- AgI in F-43m: DFT-HSE06 calculated energy gap including spin-orbit interaction 2.28 eV; vs experiment: band gap = 2.8 eV (zincblende)
- amorphous Si0.9B0.1O1.95 on 3C-SiC: DFT-r2SCAN (remark: a learned potential made the glass; this method failed its lab check) volumetric mass density of the gate dielectric 2.232 g/cm3, optical dielectric constant of the insulator 2.149